When the reaction chd* → cyclo[CH2CHCHCHCHCH]* + H* on Ru(0001) precovered with 1.9 (MeCp) per nm² (1.59 nm² cell, chd: 1,3-cyclohexadiene) is calculated with rev-vdW-DF2, the TS C···H distance (bond cleavage) is 1.37 angstrom, the transition-state imaginary-mode wavenumber with immobile slab atoms, sign dropped is 491 cm^-1, the net adsorbate charge at the transition state from Bader analysis is -0.49 e and the ΔE_ZPE‡ for the forward reaction is -0.12 eV.